[r2SCAN meta-GGA] Ti4MnRh (P4/mmm): colour CIELAB (L*) = 80, colour CIELAB (a*) = 1, colour CIELAB (b*) = 5, colour CIELAB (C*) = 5
[r2SCAN meta-GGA] ZnAl4O7 (C2/c, monoclinic): hole mass (at 27° from the normal to the ab plane) = 7.5 m_e, hole mass (along b) = 11 m_e, hole mass (at 8° from [10−1]) = 29 m_e
[r2SCAN meta-GGA] MgAl2 (I4_1/amd, tetragonal): mean Bader basin volume (Mg) = 6.3 Å³, mean Bader basin volume (Al) = 23.6 Å³
[r2SCAN meta-GGA] Ca2Au4ZnGa3 (P-4m2): reflectance (450 nm) = 67 %, reflectance (550 nm) = 71 %, reflectance (633 nm) = 70 %, reflectance (650 nm) = 68 %